Simulation summary

Q: What does r²SCAN+rVV10 give for a Ge-on-Al substitution (Ge_Al) (next to 6 Al and 6 Ta) in TiTa₅Al₂C₄ [P3m1] (on 1 of 8 sublattice sites)?
A: The ΔE_sub is 0.52 eV.

Q: What does EAM (force field) give for the (112̄0) CoNiCu₆ surface [P3m1] (slab thickness = 6.2 Å)?
A: The surface formation energy is 1.81 J/m2.

Q: What does AM05 give for TiNbCo₆ [P6̄m2] (remark: doubtful: the average over energy may be far from the value at the Fermi level itself, and can even change the other way)?
A: The mean density of states in a window of roughly ±0.4 eV centred on EF is 1.398 states/eV per atom.

Q: What does DFT (LDA) give for the neutral Cu interstitial (Cuᵢ) in InGa₄AsSb₄ [Cm] (30-atom cell, μi = μi(pure element)) (remark: doubtful: it includes the strain energy of another functional's geometry)?
A: The formation energy is 1.18 eV.

Task: estimate the r²SCAN+rVV10 result for B2CS [I-42d].
Answer: formation enthalpy -0.30 eV/atom

Q: What does DFT-HSE06 give for an O-on-S substitution (O_S) in chalcopyrite copper aluminium disulphide (on 1 of 16 sublattice sites)?
A: The computed largest gap near EF is 3.033 eV and the computed occupied-unoccupied gap is 3.033 eV.
In the lab, undoped CuAlS2 (I-42d) shows a band gap of 3.45 eV.

Q: What does HISS give for a Pt-on-Ni substitution (Pt_Ni) (next to 8 Al and 6 Ni) in RuNi₃Al₄ [P4/mmm] (on 1 of 12 sublattice sites)?
A: The mean density of states in a window of roughly ±0.4 eV centred on EF is 0.233 states/eV per atom.

Task: estimate the DFT-r2SCAN result for the (001) ZnVO₃ surface [P1̄] (slab thickness = 19.9 Å).
Answer: surface formation energy 0.56 J/m2

Q: What does DFT-HSE06 give for a Zn-on-Nb substitution (Zn_Nb) in indium orthoniobate [P2/c] (on 1 of 4 sublattice sites)?
A: The ΔE_sub is 11.60 eV.

Task: estimate the PBE0 result for GaAl3P2As2 [R3m].
Answer: computed largest gap near EF 2.774 eV and computed occupied-unoccupied gap 2.774 eV

Q: What does N12 give for a Cu-on-Ag substitution (Cu_Ag) in NbAgIn₂ [P4/mmm] (on 1 of 8 sublattice sites) (remark: doubtful: it includes the strain energy of another functional's geometry)?
A: The ΔE_sub is 0.01 eV.

Q: What does DFT-r2SCAN give for a (100)-cut slab of CuBiO₃ (≈10-Å-thick layer with the outermost Bi substituted by P, indices in the ordered crystal's lattice basis) (remark: doubtful: the cell isn't fully relaxed)?
A: The total magnetic moment per atom is 0.27 Bohr magnetons per atom.

Task: estimate the SOGGA result for the neutral Y vacancy (V_Y) in Y₂ZnAl [P4/mmm] (32-atom cell, μi = μi(pure element)) (remark: doubtful: it includes the strain energy of another functional's geometry).
Answer: formation energy 2.72 eV

Q: What does BEEF-vdW give for an O-on-N substitution (O_N) (site 4 of 7) in HfZr₂Ti₄N₇ [R3m] (4.76% O-doped)?
A: The mean density of states in a window of roughly ±0.4 eV centred on EF is 0.394 states/eV per atom.

Q: What does BEEF-vdW give for the neutral Y vacancy (V_Y) (next to 1 Ag, 12 Ni and 3 Y) in Y₃Ni₈Ag [Cm] (36-atom cell, μi = μi(pure element)) (remark: doubtful: it includes the strain energy of another functional's geometry)?
A: The formation energy is 1.97 eV.

Q: What does DFT-r2SCAN give for a Si-on-Al substitution (Si_Al) (site 3 of 4) in NiCu₃Al₂ [P3m1] (6.25% Si-doped)?
A: The unit-cell edge length a is 2.655 Å, the c lattice constant is 24.41 Å, the average of the 12 shortest interatomic distances from the doping site is 2.663 Å and the per-atom volume change ΔV/V0 is -0.351 %.